{"formula": "ZrIn₂I₆", "sg": "R3̄, rhombohedral", "case": "atomically thin sheet, 4 layers", "xc": "r2SCAN+rVV10", "cleaving energy [J/m2]": 0.2}
{"formula": "Ag6NiF8", "sg": "R-3", "case": "neutral He interstitial, 30-atom cell, from the pure elements", "xc": "r2SCAN", "remark": "doubtful: it includes the strain energy of another functional's geometry", "E_f [eV]": 0.5}
{"formula": "Co3O4", "sg": "Fd-3m", "case": "neutral O interstitial, 28-atom cell", "xc": "PBEsol0", "calculated width of the largest electronic gap close to E_F [eV]": 3.617, "calculated HOMO-LUMO energy gap ΔE_HL [eV]": 3.617, "net spin magnetic moment per cell [μ_B]": 0.000, "maximum spin magnetic moment on a single atom [μ_B]": 2.524}
{"formula": "Nb₃TaZr₄N₈", "sg": "Amm2, orthorhombic", "case": "neutral missing Nb atom (site 1 of 3), 32-atom cell, from the pure elements", "xc": "PBEsol", "E_f [eV]": 2.2}
{"formula": "PtTa", "case": "thin film exposing the (110) face, about 9 Å thick ({11-22} on the underlying hexagonal axes), with Pd for the outermost Pt", "xc": "PBEsol", "avg. NN distance r_NN [angstrom]": 2.671, "separation of the outermost nuclei along the surface normal [angstrom]": 8.059, "distance from a substituted site to the nearest host atom in the film [angstrom]": 2.665}
{"formula": "NbP₂", "sg": "C2/m, monoclinic", "case": "(0 1 0) face, 6.5 Å film", "xc": "PBEsol", "remark": "doubtful", "electron work function [eV]": 4.6}
{"formula": "GaCuZnBeS₄", "sg": "I4̄, tetragonal", "xc": "TASK", "m_h* (harmonic average over directions) [mₑ]": 0.702}
{"formula": "Au₄SrSb", "sg": "F4̄3m, cubic", "case": "neutral antisite Au on the Sb sublattice, 24-atom cell, from the pure elements", "xc": "HSE06", "remark": "doubtful: it includes the strain energy of another functional's geometry", "E_f [eV]": -0.3}